Computed values

GaFeRu₂ (space group Fm3̄m, no. 225) by r²SCAN => net magnetic moment μ 0.00 Bohr magnetons per atom
VHfAs (space group Pnma, no. 62) by r²SCAN => net magnetic moment μ 0.00 Bohr magnetons per atom
NaYSi₂O₈H₄ (space group P1, no. 1) by HSE06 => net magnetic moment μ 0.00 Bohr magnetons per atom
Si₆BiAs₃ (space group P3̄m1, no. 164) by r²SCAN+rVV10 => net magnetic moment μ 0.00 Bohr magnetons per atom
KClO4·H2O (space group P1) by r²SCAN+rVV10 => net magnetic moment μ 0.00 Bohr magnetons per atom
V₂MnK₂O₇ (space group P4̄2₁m, no. 113) by r²SCAN+U (remark: the magnetic order is undecided) => net magnetic moment μ 0.00 Bohr magnetons per atom
NaClO₄ (sodium perchlorate) (space group I4₁/a, no. 88) by PBE0 => net magnetic moment μ 0.00 Bohr magnetons per atom
Cu₄MgY (space group F4̄3m, no. 216) by r²SCAN => net magnetic moment μ 0.00 Bohr magnetons per atom